TaAl3 [I4/mmm], D0₂₂, [101] uniaxial-stress tension (transverse and shear stresses zero) by r²SCAN → strain energy at 1% tensile strain 1.3 meV atom⁻¹, strain energy at 2.5% tensile strain 8.0 meV atom⁻¹, strain energy at 5% tensile strain 29.8 meV atom⁻¹, strain energy at 7.5% tensile strain 62.5 meV atom⁻¹, strain energy at 10% tensile strain 103.3 meV atom⁻¹, strain energy at 12.5% tensile strain 149.3 meV atom⁻¹
Ge–O bond cleavage in Ge(OGeH3)2(OH)-OGeH3 (a cluster model of GeO2) by H2O2 in aqueous solution with the reagent's O–O bond left intact, extra explicit waters: 3, etchant: 1 M, mechanism: associative by ωB97M-V/C-PCM//B3LYP-D4 (remark: this method missed its lab check) → ΔG of the reactant complex vs. separated reactants (25 °C) 28.8 kJ mol⁻¹, Gibbs free energy at 25 °C of adduct intermediate Int1 referenced to the infinitely separated reactants 63.9 kJ mol⁻¹, relative Gibbs energy of the adduct INT2 (25 °C, separated reactants as zero) 35.0 kJ mol⁻¹, Gibbs energy ΔG of the Ge–O bond-breaking transition state TS3 at 25 °C referenced to infinitely separated reactants 45.9 kJ mol⁻¹, ΔG of the product complex vs. separated reactants (25 °C) 38.7 kJ mol⁻¹
NiAl [Pm-3m], vacancy-mediated K diffusion, replacing aluminum, with an aluminum-site vacancy as its partner by r²SCAN (remark: this method missed its lab check) → Ea for diffusion at constant cv 1.60 eV
amorphous ternary oxide containing gallium and zinc in a mole ratio of 2 to 1, Ga atom (neighbours O at 1.82, 1.83 and 1.86 Å; H at 1.60 Å; nearest metal Ga at 2.95 Å; 1.6 Å from the defect) at an O vacancy holding two H (charge 0; as two H on metals; the missing O was bonded to 2 Ga and 1 Zn; nearest metals Ga at 1.7 Å, Ga at 1.9 Å, Zn at 2.0 Å, Zn at 3.0 Å and Ga at 3.1 Å) by r²SCAN (remark: such values missed their lab check; a learned potential made the glass) → ⁷¹Ga C_Q 10.4 MHz, EFG asymmetry parameter η 0.81
Mo3Si [Pm-3n], vacancy-mediated vanadium diffusion, replacing molybdenum, with a molybdenum-site vacancy as its partner by r²SCAN → net Bader charge of the V atom in the transition state 0.70 e, magnetic moment of V at the transition state 0.14 Bohr magnetons, relaxation volume ΔV_rel at the transition state -4.4 Å3, minimum V-Si distance at the transition state 2.40 Å, minimum V-Mo distance at the transition state 2.41 Å
Si dangling bond (backed by two N and one O) with an added NH2 near the Si4O5N2/Si(001) interface, 4.1 Å from interface 1 on the amorphous Si4O5N2 side by HISS (remark: one site in one model; shallow levels aren't counted; a lower structure may be missing; the passivant also bonds to other atoms) → stable charge state throughout the Si band gap 0.00 e
wurtzite GaN, B_Ga–Mn_Ga complex, charge +2, Cs symmetry, local vibrational mode: the 5th highest of 8 found about its light atoms, mostly of atoms other than the defect's B, in a phonon gap by r²SCAN → mode kinetic energy fraction on N at 1.53 Å from the defect B atom (higher value of 2 such neighbors) 0.45, fractional contribution to the mode's kinetic energy from the smaller contributor of 2 nitrogen atoms 1.53 Å from the defect's boron 0.22, kinetic energy fraction of the mode localized on a N atom near the defect 0.05
Al2O3/GaN(0001) with N_O near the interface, depth 1.8 Å in a-Al2O3 from interface 2 with the N face (000-1) of GaN, site with 3 Al neighbours by HSE06 (remark: one site in one model) → total spin moment in charge state +3 0.00 Bohr magnetons, nearest-neighbor distance of the N atom, to O, charge state +3 1.211 Å, partial charge of the nitrogen atom from intrinsic atomic orbitals, charge state +3 -0.12 e
2H-WS2 [P63/mmc], C on S's site next to C on S's site, 2H polytype, at the measured lattice, charge -1, D3h symmetry, local vibrational mode: the highest of 5, shared by the defect's C and C, 2-fold degenerate by HSE06 → vibrational frequency in the harmonic approximation 730 1/cm
a shorted capacitor of polar (Pca21) Hf0.5Zr0.5O2 (001) between Ti(0001) electrodes, 8 cation planes thick, ordered alloy, hcp Ti strained to fit the film, abrupt single-domain model, polarization counted from cubic fluorite, polarized from bottom to top, with one O moved from the film's outermost layer into the electrode at the bottom interface, one per 79 Å², neutral cell, planes counted from the interface that the polarization points away from by r²SCAN+rVV10 (remark: not checked against measurements; the film became distorted at an interface) → mean Bader charge per cation in cation plane 1 2.04 e, mean Bader charge per cation in cation plane 2 2.59 e, mean Bader charge per cation in cation plane 3 2.67 e, mean Bader charge per cation in cation plane 4 2.67 e, mean Bader charge per cation in cation plane 5 2.67 e, mean Bader charge per cation in cation plane 6 2.63 e
gas-phase dissociative ionization e⁻ + BMe2(SiMe3) → BMe(SiMe3) + CH3⁺ + 2 e⁻ by ωB97M-V//ωB97X-D3(BJ) (remark: not checked against measurements) → minimum energy thermochemically required for the reaction at 0 K 14.03 eV
cubic Y2O3 [Ia-3], Al_Y–H_i complex, charge +2, spin 1/2, on the Y site with 6 O at a mean 2.28 Å, about C1 symmetry, nucleus: Y with 6 O at 2.23 to 2.37 Å, 2.25 Å from the atom with the most spin by HSE06 (remark: the isotropic part lacks core polarization) → A_iso(⁸⁹Y) 8.53 MHz, anisotropic ⁸⁹Y hyperfine parameter b (A∥ = a + 2b) 0.18 MHz
the reaction Si2H6* → 2 SiH3* on Si-terminated TaSi2(10-12) precovered with 9.2 Cl per nm², 1.53 nm² cell by harmonic transition-state theory on rev-vdW-DF2 (remark: this method missed its lab check on clean surfaces' barriers; the surface itself rearranges; the layer rearranges into a lower form than its reference; it may split as it lands; the layer has a lower arrangement that the search missed; counts from the reactant's rearranged layer; the top may be too high, as its layer is in a higher form than the reactant's; may include a further rebuilding of the surface; the layer is metastable; only an estimate, as no saddle converged) → lg(k_fwd/s⁻¹) at 200 °C -19.7, lg(k_fwd/s⁻¹) at 300 °C -14.7, lg(k_fwd/s⁻¹) at 400 °C -11.2
the second intermediate in the aqueous cleavage of the Si-N bond of Si(NH2)(OH)2-N(SiH3)2 (a cluster model of silicon nitride) by HF with HCl, 3 further explicit waters, etchant at 1 mol/L, its parts already together, associative path; at this point: adduct by B3LYP-D4/C-PCM → distance between the central Si and the leaving N 1.996 Å, internuclear separation R(Si–F) of the new bond 1.640 Å, angle subtended at the central atom by the added group and the leaving group 87 deg
amorphous form of In2O3, O atom (bonded to 3 In; 2.64 Å from the defect) at an O vacancy holding one H (charge -1; as H on metal; the missing O was bonded to 3 In; nearest metals In at 1.7 Å, In at 1.9 Å, In at 2.2 Å, In at 3.3 Å and In at 3.7 Å) by LAK on r²SCAN geometries (remark: such values missed their lab check; a learned potential made the glass; the structure isn't a minimum in HSE06; it may ionize in a larger cell; metals trap two of the electrons, and in HSE06 such forms are almost never as stable as charge +1) → ¹⁷O C_Q 3.96 MHz
bond-breaking step HCHO* → HCO* + hydrogen adatom on ruthenium (0001) with a preadsorbed C2H5 density of 5.9 nm⁻², supercell area of 1.02 nm² by harmonic transition-state theory on optB88-vdW//rev-vdW-DF2 (remark: the same calculation in rev-vdW-DF2 missed its lab check on clean surfaces' barriers; the layer rearranges into a higher form than its reference, and a lower one may exist; an adsorbed state may be short-lived) → log10 of the reverse rate coefficient in s⁻¹ per surface site at 300 °C, for unit coverages of the reacting species 9.0